Simulation summary

According to r2SCAN, Pt_{i} in CuAu-I AlGaAs2 (alloy with an ordered atomic arrangement) has a Bader charge of the Pt atom (defect charge +1) of -0.91 e and a Bader charge of the Pt atom (defect charge 0) of -0.97 e.
At the RPBE level, a dangling bond on an N atom bonded to two Si atoms close to the interface of nitrided SiO2 with Si(110) (0.3 Å into the amorphous SiO2 from interface 2, total charge 0, reaction: N-H → bare N + H on a nearby anion) (remark: one path at one site in one model; not checked against measurements) shows a forward barrier of 2.15 eV.
At the r2SCAN level, an O atom (bonded to 1 In and 3 Zn; 3.77 Å from the defect) at two interstitial H from a split H2 (charge 0; as one H on metal and a hydroxyl; the metals nearest to either H are Zn at 1.6 Å, Zn at 1.7 Å, Zn at 2.5 Å, Zn at 2.5 Å and In at 2.7 Å) in amorphous oxide of In and Zn in the atomic ratio 1:3 (remark: not checked against measurements; a learned potential made the glass; includes a lasting rearrangement of the glass; with the core hole its sign may differ) shows an initial-state O 1s binding-energy shift (relative to its element's mean in the defect-free film) of -0.08 eV and an initial-state O 1s binding-energy shift (relative to the same atom without the defect) of -0.07 eV.
At the RPBE+D4 level, Sb substituted for Si at the coincidence interface of bilayer graphene on Pnma NiSi(010) (1 solute per 1.13 nm², 4:21 surface-cell coincidence, twist 12.6°, graphene strain 2.4% and 1%) (remark: the same calculation in r2SCAN missed its lab check; an idealized interface, with no sites tried inside the graphene) shows a Rice-Wang change in the work of separation per solute atom (negative if embrittling) (solute on the NiSi fracture surface) of -0.01 eV.
According to PBEsol on HSE06 geometries, F on O's site next to Sr on Hf's site in HfO2 (space group Pca21) (charge 0, spin 1/2, on the O site with 3 Hf at a mean 2.10 Å, about C1 symmetry, nucleus: O with 1 O at 2.07 Å and 4 Hf at 2.17 to 2.33 Å, 2.07 Å from the atom with the most spin) (remark: this charge is never the stable one; the electron may be partly the host's own) has an isotropic ¹⁷O hyperfine coupling a of -54.0 MHz, an axial ¹⁷O hyperfine coupling b (A∥ = a + 2b) of -54.8 MHz, a quadrupole coupling eQVzz/h of ¹⁷O of -5.01 MHz and a net spin on the atom (in its Voronoi cell) of 0.344 electrons.
At the DD-PBE0 on r²SCAN+rVV10 geometries level, the anatase polymorph of TiO2 with 1 In and 1 Sb incorporated substitutionally at Ti sites for every 16 formula units (lowest-energy config. found, stress σ = 0, s.g. P1) (remark: not checked against measurements) shows a computed band gap of 3.69 eV.
According to r²SCAN-D4//ωB97X-D3(BJ), the vapor-phase conversion of Ga(C2H5)2F and Zn(C2H5)2 into Ga(C2H5)3 and Zn(C2H5)F by exchange of ligands (remark: not checked against measurements) has a reaction enthalpy at 298 K of 15.5 kJ/mol.
According to HSE06, an O atom (bonded to 4 Ga at 1.97 to 2.19 Å; 0.2 Å from the defect's centre; 1.4 Å into the GaN from the interface at the Ga face (0001) of GaN) at an N vacancy (charge 0; spin moment 1 μB; 1.3 Å into the GaN from the interface at the Ga face (0001) of GaN) in a stack of SiO2/GaN stack with interfaces on the polar GaN faces (remark: one small model of the interface; atoms move off their sites) has an intrinsic-atomic-orbital (IAO) charge of O (ground state) of -0.71 e.
According to HISS, Mn_{Hf} in hafnon (hafnium orthosilicate) (total spin moment of 3 μB in the 0 charge state and 4 μB in the -1 charge state) (remark: from an extrapolated curve; such barriers missed their lab check, and real ones can be far lower) has a classical capture barrier from the configuration-coordinate curves (hole capture at charge -1) of 0.01 eV.
According to PBEsol on HSE06 geometries, Rh on Si's site in β-Si3N4 (space group P63/m) (charge -1, spin 1, about C1 symmetry, nucleus: N with 2 Si at 1.67 to 1.68 Å and 1 Rh at 1.91 Å, 1.91 Å from the atom with the most spin) has an isotropic ¹⁴N hyperfine coupling a of 6.07 MHz, an axial ¹⁴N hyperfine coupling b (A∥ = a + 2b) of -2.58 MHz, a quadrupole coupling eQVzz/h of ¹⁴N of -1.47 MHz and a net spin on the atom (in its Voronoi cell) of 0.211 electrons.
According to PBEsol, a (210) slab of rhodium metal (space group Fm-3m) (miscut from (110), without reconstruction) (remark: not checked against measurements) has a work function of 4.70 eV. Experimentally, Rh (fcc, Fm-3m) has a work function of 4.75 eV (polycrystal).
At the r2SCAN level, the B_{Ga}-Cd_{Ga} associate in wurtzite gallium(III) nitride (ground-state configuration in each charge state) (remark: not checked against measurements) shows a relaxation volume (charge -1, Fermi level at the valence band top) of -4.9 Å³, a relaxation volume (charge -1, Fermi level at the conduction band bottom) of -10.6 Å³, a slope of the formation energy with tensile biaxial strain in the (001) plane (charge -1, Fermi level at the valence band top) of 110 meV/%, a slope of the formation energy with tensile strain under uniaxial stress along [100] (charge -1, Fermi level at the valence band top, minimum over orientations) of 14 meV/% and a slope of the formation energy with tensile strain under uniaxial stress along [100] (charge -1, Fermi level at the valence band top, maximum over orientations) of 52 meV/%.
According to r²SCAN-D4/SMD//B3LYP-D4, the aqueous-phase reaction between H2O and Si(OH)3(SiF3) forming SiH(OH)3 and SiF3(OH) (undissociated solutes at 1 mol L⁻¹ in pure water, no explicit solvent molecules) (remark: checked against only a few measurements) has a Gibbs energy of reaction at 25 °C of -131.9 kJ/mol.
According to r2SCAN, the 17 O atoms (those within 4 Å of the defect) at an O vacancy holding one H (charge -1; as H on metal; the missing O was bonded to 3 Ga; nearest metals Ga at 1.4 Å, Ga at 1.5 Å, Ga at 2.6 Å, Ga at 2.8 Å and Ga at 3.4 Å) in glassy Ga2O3 (remark: not checked against measurements; a learned potential made the glass; the structure isn't a minimum in HSE06; metals trap two of the electrons; without the cell's charged background, about 0.2 eV higher per unit of positive charge) has a mean initial-state O 1s binding-energy shift (relative to the same atoms without the defect) of -0.17 eV.
At the DD-r²SCAN level, As_{N} in wurtzite aluminum nitride (total spin moment of 1 μB in the +1 charge state and 0 μB in the 0 charge state) shows a mass-weighted displacement ΔQ between the charge states (+1/0) of 1.64 amu^½ Å and a largest displacement of an atom between the charge states (+1/0) of 0.24 Å.
At the DD-PBE0 on HSE06 geometries level, the Hf_{Ge}-Si_{Ge} associate in α-quartz germania (charge +1, spin 1/2, about C1 symmetry, nucleus: O with 1 Si at 1.60 Å and 1 Ge at 1.76 Å, 2.53 Å from the atom with the most spin) (remark: HSE06, which gave the structure, may spread the hole too far) shows an isotropic ¹⁷O hyperfine coupling a of -6.05 MHz, an axial ¹⁷O hyperfine coupling b (A∥ = a + 2b) of -19.5 MHz, a quadrupole coupling eQVzz/h of ¹⁷O of -6.08 MHz and a net spin on the atom (in its Voronoi cell) of 0.107 electrons.
At the PBEsol level, a Ti monomer on Pd(111) shows a distance to the nearest Pd atom (at the easiest hop's saddle) of 2.20 Å, a height above the clean surface's outermost atom (at the easiest hop's saddle) of 1.49 Å, a Bader charge (at the easiest hop's saddle) of 1.25 e and a magnitude of its Hirshfeld spin moment (at the easiest hop's saddle) of 0.00 μB.
At the RPBE-D3//r²SCAN+rVV10 level, HCOOH adsorbed on hydroxylated wurtzite ZnO(0001) with 5.6 bridging OH per nm² (coverage 0.92 per nm², reacted: split into OH (on Zn) and CHO (on O and Zn), 1 C-O bond opened) (remark: not checked against measurements; the slab has an unscreened polarization field; other products may be lower) shows a reactive adsorption energy from the gas (negative if exothermic) of -1.89 eV.
At the r²SCAN+rVV10 level, Sc_{Zn} in ZnMgSe2 (space group P-4m2) (alloy with an ordered atomic arrangement) shows a distance from the Sc atom to its nearest neighbour, Se (charge 0) of 2.65 Å and a displacement of the Sc atom from the lattice site (charge 0) of 0.01 Å.
At the ωB97M(2) with measured sublimation enthalpies and rev-vdW-DF2's formation energy of the solid level, the reaction 2 Ti(N(CH3)2)2Cl2(g) + 4 SiH2I2(g) → TiSi2(s) + TiCl4(g) + 2 SiI4(g) + 4 CH3NCH2(g) + 6 H2(g) (remark: the same calculation in ωB97M-V missed its lab check) shows a reaction enthalpy at 298 K of 4.85 eV.
According to r²SCAN+rVV10, Pca2₁ ZrO2 with 6.25% La on cation sites, compensated by vacancies on 1.56% of O sites ((001) layer under equibiaxial strain of +1%, one Zr30La2O63 special quasi-random cell, domain-wall-free polarization reversal through the tetragonal phase) (remark: the tetragonal structure is distorted) has a mean travel of the anions relative to the cations of 0.482 Å and an effective charge of an anion over its travel of -1.93 e.
At the r²SCAN+rVV10 level, one Br atom on free-standing graphene with a divacancy whose 4 rim atoms each carry one H (remark: r2SCAN+rVV10 missed the one such barrier measured; the atom probably desorbs more easily than it passes) shows a barrier to pass through the sheet from where it lands of 4.47 eV.
At the PBEsol on r²SCAN geometries level, tungsten impurity atoms dissolved in AlOs (space group Pm-3m) (chemical potentials bounded by the elemental phases or spontaneous vacancy formation, competing compounds not considered) (remark: the same calculation in r2SCAN missed its lab check; may not be converged with the cell's size; this route is in doubt) shows an equilibrium activation energy of diffusion by Os vacancies, from its most stable site (Os-rich) of 5.73 eV and an equilibrium activation energy of diffusion by Os vacancies, from its most stable site (Al-rich) of 3.62 eV.
At the r²SCAN+rVV10 level, polar orthorhombic HfO2 (space group Pca2_1) with 6.25% of the cations replaced by Al and 6.25% by Nb ((001) thin film under -2% biaxial strain, one quasirandom Hf28Al2Nb2O64 supercell) shows a mean bond length of Al of 1.916 Å.